Simulation summary

Task: estimate the RPBE//rev-vdW-DF2 result for the reaction CCCC* → CCC* + C* on Al/Rh-terminated RhAl(110).
Answer: E_TS − E_IS, with the adsorbed reactant as initial state 2.34 eV